LAK on r²SCAN geometries gives an O atom (bonded to 2 Ga and 2 Zn; 3.29 Å from the defect) at interstitial H (charge -1; as a hydroxyl; nearest metals Zn at 2.2 Å, Zn at 2.5 Å, Ga at 2.7 Å, Ga at 2.8 Å and Ga at 3.0 Å) in gallium zinc oxide (amorphous, 1 Ga per 1 Zn) (remark: such values missed their lab check; a learned potential made the glass; metals trap two of the electrons; the sign means little, as η is near 1) a quadrupole coupling C_Q of ¹⁷O of -2.80 MHz.
LAK on r²SCAN geometries gives an O atom (neighbours Ga at 1.84 Å (which has 4 O), Zn at 1.91 Å (4 O), Zn at 1.91 Å (4 O); 3.47 Å from the defect) at an O vacancy with one H 4.1 Å away (charge -1; as H on metal; the missing O was bonded to 2 Ga and 1 Zn; the metals nearest to the vacant site are In at 2.0 Å, In at 2.1 Å, In at 2.4 Å, Ga at 2.8 Å and Ga at 3.5 Å) in amorphous InGaZnO4 (remark: such values missed their lab check; a learned potential made the glass; it may ionize in a larger cell; metals trap two of the electrons, and in HSE06 such forms are almost never as stable as charge +1) a quadrupole coupling C_Q of ¹⁷O of 4.21 MHz and a field-gradient asymmetry η of 0.72.
HSE06 on r²SCAN geometries gives an O atom (bonded to 1 In, 1 Ga and 2 Zn; 3.26 Å from the defect) at an O vacancy with one H 2.6 Å away (charge -1; as H on metal; the missing O was bonded to 3 In and 1 Zn; the metals nearest to the vacant site are In at 1.8 Å, Zn at 2.3 Å, In at 2.3 Å, In at 2.6 Å and Zn at 2.8 Å) in non-crystalline In–Ga–Zn oxide with [In]:[Ga]:[Zn] = 2:1:3 (remark: such values missed their lab check; a learned potential made the glass; it may ionize in a larger cell; metals trap two of the electrons, and in HSE06 such forms are almost never as stable as charge +1) a quadrupole coupling C_Q of ¹⁷O of 2.92 MHz.
r²SCAN with semicore states predicts that an O atom (bonded to 2 In and 1 Ga at 1.85 to 2.14 Å) (the lower in coupling of 2 such) in indium gallium oxide (amorphous, 2 In per 1 Ga) (defect-free, quenched sample 4) (remark: such values missed their lab check; a learned potential made the glass) has a quadrupole coupling C_Q of ¹⁷O of 2.73 MHz.
LAK on r²SCAN geometries gives an O atom (bonded to 2 Ga and 1 Zn; 3.86 Å from the defect) at an O vacancy holding two H (charge +2; as one H on metal and a hydroxyl; the missing O was bonded to 2 Ga and 1 Zn; nearest metals Ga at 1.7 Å, Zn at 2.0 Å, Ga at 2.5 Å, Zn at 2.9 Å and Ga at 3.1 Å) in gallium zinc oxide (amorphous, 2 Ga per 1 Zn) (remark: such values missed their lab check; a learned potential made the glass; includes a lasting rearrangement of the glass) a quadrupole coupling C_Q of ¹⁷O of 4.92 MHz.
r²SCAN predicts that an O atom (bonded to 3 Ga; 2.61 Å from the defect) at interstitial H (charge -1; as H on metal; nearest metals Ga at 1.5 Å, Ga at 2.7 Å, Ga at 2.8 Å, Ga at 2.9 Å and Ga at 3.1 Å) in indium gallium oxide (amorphous, 1 In per 5 Ga) (remark: such values missed their lab check; a learned potential made the glass; usually not the lowest form at this charge) has a quadrupole coupling C_Q of ¹⁷O of 5.99 MHz and a field-gradient asymmetry η of 0.18.
HSE06 on r²SCAN geometries gives an O atom (bonded to 1 In and 3 Zn; to 1 In and 4 Zn without the defect; 2.95 Å from the defect) at interstitial H (charge -1; as a hydroxyl; nearest metals Zn at 2.7 Å, In at 2.7 Å, Zn at 2.8 Å, Zn at 3.1 Å and Zn at 3.1 Å) in indium zinc oxide (amorphous, 1 In per 2 Zn) (remark: such values missed their lab check; a learned potential made the glass; it may ionize in a larger cell; metals trap two of the electrons, and in HSE06 such forms are almost never as stable as charge +1; includes a lasting rearrangement of the glass) a quadrupole coupling C_Q of ¹⁷O of 3.43 MHz.
HSE06 on r²SCAN geometries predicts that an O atom (bonded to 1 In and 2 Ga; 2.56 Å from the defect) at interstitial H (charge -1; as a hydroxyl; nearest metals Ga at 2.4 Å, Ga at 2.6 Å, In at 2.7 Å, Ga at 2.9 Å and In at 2.9 Å) in indium gallium oxide (amorphous, 1 In per 2 Ga) (remark: such values missed their lab check; a learned potential made the glass; metals trap two of the electrons, and in HSE06 such forms are almost never as stable as charge +1; includes a lasting rearrangement of the glass) has a quadrupole coupling C_Q of ¹⁷O of 5.96 MHz.
r²SCAN predicts that an O atom (bonded to 3 In and 1 Zn; 2.74 Å from the defect) at an O vacancy holding two H (charge 0; as two H on metals; the missing O was bonded to 3 In and 1 Ga; nearest metals Ga at 1.8 Å, In at 2.3 Å, In at 2.4 Å, In at 2.5 Å and In at 3.6 Å) in non-crystalline In–Ga–Zn oxide with [In]:[Ga]:[Zn] = 10:1:1 (remark: such values missed their lab check; a learned potential made the glass; includes a lasting rearrangement of the glass; the sign means little, as η is near 1) has a quadrupole coupling C_Q of ¹⁷O of -1.27 MHz and a field-gradient asymmetry η of 0.97.
HSE06 on r²SCAN geometries gives an O atom (bonded to 3 In and 1 Zn; 2.97 Å from the defect) at an O vacancy (charge +2; the missing O was bonded to 4 In; nearest metals In at 1.8 Å, In at 2.4 Å, In at 2.9 Å, In at 3.0 Å and Zn at 3.2 Å) in indium zinc oxide (amorphous, 5 In per 1 Zn) (remark: such values missed their lab check; a learned potential made the glass) a quadrupole coupling C_Q of ¹⁷O of -2.94 MHz.
LAK on r²SCAN geometries gives an O atom (bonded to 4 In at 2.07 to 2.37 Å) in non-crystalline In–Ga–Zn oxide with [In]:[Ga]:[Zn] = 4:1:1 (defect-free, quenched sample 7) (remark: such values missed their lab check; a learned potential made the glass) a quadrupole coupling C_Q of ¹⁷O of 2.76 MHz.
r²SCAN predicts that an O atom (bonded to 1 In and 2 Ga; 2.76 Å from the defect) at interstitial H (charge +1; as a hydroxyl; nearest metals Ga at 2.4 Å, Ga at 2.5 Å, Ga at 2.5 Å, Ga at 2.6 Å and In at 3.2 Å) in indium gallium oxide (amorphous, 1 In per 1 Ga) (remark: such values missed their lab check; a learned potential made the glass; the sign means little, as η is near 1) has a quadrupole coupling C_Q of ¹⁷O of 4.49 MHz and a field-gradient asymmetry η of 0.97.
r²SCAN gives an O atom (bonded to 2 In and 2 Zn; 2.89 Å from the defect) at interstitial H (charge -1; as a hydroxyl; nearest metals Zn at 2.1 Å, Zn at 2.4 Å, In at 2.7 Å, In at 2.8 Å and In at 2.9 Å) in amorphous In-Zn oxide (In:Zn = 2:1) (remark: such values missed their lab check; a learned potential made the glass; it may ionize in a larger cell; metals trap two of the electrons, and in HSE06 such forms are almost never as stable as charge +1) a quadrupole coupling C_Q of ¹⁷O of -1.74 MHz and a field-gradient asymmetry η of 0.50.
r²SCAN predicts that an O atom (bonded to 3 Ga; 3.88 Å from the defect) at an O vacancy (charge +2; the missing O was bonded to 3 Ga; nearest metals Ga at 2.3 Å, Ga at 2.3 Å, Ga at 2.9 Å, Ga at 3.0 Å and Zn at 3.3 Å) in gallium zinc oxide (amorphous, 5 Ga per 1 Zn) (remark: such values missed their lab check; a learned potential made the glass; includes a lasting rearrangement of the glass) has a quadrupole coupling C_Q of ¹⁷O of 4.56 MHz and a field-gradient asymmetry η of 0.74.
r²SCAN gives an O atom (bonded to 1 In and 2 Zn; 3.30 Å from the defect) at an O vacancy (charge 0; the missing O was bonded to 1 In, 1 Ga and 2 Zn; nearest metals Ga at 1.3 Å, Zn at 1.8 Å, Zn at 1.9 Å, In at 2.4 Å and In at 3.3 Å) in non-crystalline In–Ga–Zn oxide with [In]:[Ga]:[Zn] = 2:3:1 (remark: such values missed their lab check; a learned potential made the glass) a quadrupole coupling C_Q of ¹⁷O of 4.31 MHz and a field-gradient asymmetry η of 0.63.
LAK on r²SCAN geometries gives an O atom (bonded to 2 In and 2 Zn at 1.89 to 2.15 Å) in non-crystalline In–Ga–Zn oxide with [In]:[Ga]:[Zn] = 2:1:2 (defect-free, quenched sample 6) (remark: such values missed their lab check; a learned potential made the glass) a quadrupole coupling C_Q of ¹⁷O of 2.20 MHz.